First-principles data

We ran r2SCAN+rVV10 on wurtzite AlN doped with 25% Y on the cation sites, with the dopants aligned in continuous columns along the c axis (stress-free, Al36Y12N48 cell, uniform polarization reversal through the layered hexagonal structure) (remark: not checked against measurements) and found that its ΔEsw (switching barrier) is 310.0 meV per formula unit and its energy of the polarization-reversed state with respect to the starting state, for a fixed dopant arrangement is 0.0 meV per formula unit.

We ran r2SCAN + a Boltzmann size-effect model on D8m pentatungsten trisilicide ((101) top surface, current in that plane and perpendicular to [11-1], single crystal with fully diffuse surfaces) (remark: not checked against measurements; its bulk resistivity comes from a calculation that missed its lab check) and found that its resistivity of a 5 nm wide square wire at 295 K is 71.9 μΩ-cm, its resistivity of a 10 nm wide square wire at 295 K is 58.3 μΩ-cm and its resistivity of a 20 nm wide square wire at 295 K is 51.7 μΩ-cm.